Crystal	Case	Theory	Remark	Result
O vacancy near the amorphous HfO2/amorphous InGaZnO4 interface	5.7 Å into the amorphous HfO2 from interface 1, total charge +1, reaction: H in the O vacancy → the vacancy + H on a nearby anion	DFT-r2SCAN	one path at one site in one model; an end point may not be fully relaxed; may include a change elsewhere in the stack; only H's modes are counted; not checked against measurements	ΔE_ZPE‡ (forward, H) -0.076 eV; zero-point energy correction to the forward activation energy, with deuterium -0.054 eV; zero-point correction to the reverse barrier with hydrogen -0.193 eV; zero-point correction to the reverse barrier with deuterium -0.137 eV; ΔE_ZPE (reaction, H) 0.118 eV; ZPE correction to the reaction energy (D) 0.083 eV
gas-phase dissociative ionization e⁻ + SiH3(Me-amd) → SiH2(Me-amd) + H⁺ + 2 e⁻	Me-amd: N,N'-dimethylacetamidinato	ωB97M-V//ωB97X-D3(BJ)	not checked against measurements	thermochemical threshold at 0 K 17.36 eV